Computed values

formula	symmetry	case	functional	remark	result
TaIrCo	P6_3/mmc	(10-10) facet, film thickness 7.3 Å	HSE	-	E_vac − E_F 3.6 eV
Zn2TaN3	Cmc2_1	(1 0 0) facet, film thickness 14.6 Å	SCAN+rVV10	doubtful: it includes the strain energy of another functional's geometry	E_surf 1.3 J m-2
HfPt6Cu	P4/mmm	Ni_Cu center, on 1 of 4 sublattice sites	r²SCAN	-	cell parameter a 3.947 angstrom; lattice parameter c 7.834 angstrom; average of the 12 shortest interatomic distances from the doping site 2.757 angstrom; relative change in mean atomic volume -0.026 %
La2CuZnSi2	P-6m2	(11-20) facet, film thickness 4.2 Å	GGA-PBEsol	-	calculated bandgap energy 0.0 eV
Ta2Mo3CrN6	C2/m	-	PET-OMat-S (machine-learned potential)	-	G_H 198.4 GPa; Hill Young's modulus E_H 494.6 GPa; ν_H 0.247; polycrystalline longitudinal sound velocity 7.388 km s⁻¹; v_t (polycrystal) 4.284 km s⁻¹; Debye temperature from elastic constants 655.7 K
CsCl2	C2/m	(0 1 0) facet, film thickness 11.8 Å	HSE	-	calculated bandgap energy 2.6 eV
Ga5N2Sb3	Cm	-	r²SCAN	-	cell volume per atom 21 Å³/atom
TiRhP	P31m	neutral V_Ti center, periodic cell with 27 atoms	r²SCAN	-	D(E) averaged from about 0.4 eV below to about 0.4 eV above E_F 0.700 states/eV per atom
ZnWO4	P2_1/c	(0 0 1) facet, film thickness 7.7 Å	vdW-DF3-opt1	-	calculated E_g^dir 2.306 eV
Ti8Ru5Ir	P1	-	PET-OMat-S (machine-learned potential)	-	cell volume per atom 15 Å³/atom
Ir3B2	Fdd2	neutral N_i center, periodic cell with 30 atoms	HSE	-	D(E) averaged from about 0.4 eV below to about 0.4 eV above E_F 0.308 states/eV per atom
CaCrP2O7	P-1	neutral V_O center (site 2 of 7), periodic cell with 44 atoms	r²SCAN	not the ground state	cell spin magnetic moment 16 Bohr magnetons; maximum local spin moment 3.295 Bohr magnetons